Task: estimate the HSE06 result for F on S's site beside a vacancy of S across the layer in free-standing monolayer 2H-MoS2 (remark: a lower bound, as the guest's own compounds aren't counted; not checked against measurements).
Answer: energy of formation when neutral, molybdenum-rich, taking fluorine from F<sub>2</sub> gas -0.66 eV and energy of formation when neutral, sulfur-rich, taking fluorine from F<sub>2</sub> gas 2.26 eV

Task: estimate the r²SCAN+rVV10 result for Hf on Te's site in free-standing monolayer 2H-MoTe2 (remark: not checked against measurements).
Answer: formation energy when neutral (from hcp Hf and solid Te) 2.13 eV

Task: estimate the rev-vdW-DF2 result for substitutional defect Ir_W in an unsupported 2H-WS<sub>2</sub> sheet one monolayer thick (remark: not checked against measurements).
Answer: formation energy of the uncharged defect relative to face-centred cubic iridium and body-centred cubic tungsten 4.15 eV

Q: What does r²SCAN+rVV10 give for Co on Mo's site in free-standing monolayer 2H-MoSe2 (remark: a lower bound, as the guest's own compounds aren't counted; not checked against measurements)?
A: The defect formation energy in the neutral charge state, Mo-rich limit, hcp Co reference is 3.44 eV and the defect formation energy in the neutral charge state, Se-rich limit, hcp Co reference is 1.40 eV.

Task: estimate the rev-vdW-DF2 result for substitutional defect Pd_Se in an unsupported 2H-WSe<sub>2</sub> sheet one monolayer thick (remark: not checked against measurements).
Answer: formation energy when neutral (from fcc Pd and solid Se) 2.42 eV

Q: What does rev-vdW-DF2 give for Se-substitutional Sn in freestanding ML 1T-PtSe<sub>2</sub> (remark: not checked against measurements)?
A: The formation energy when neutral (from α-Sn and solid Se) is 1.25 eV.

Q: What does HSE06 give for vanadium on B's site in free-standing monolayer h-BN (remark: depends on the cell's size; a hybrid suits the metal reservoir poorly; not checked against measurements)?
A: The E<sub>f</sub>(q = 0) relative to bcc V and α-B is 3.87 eV.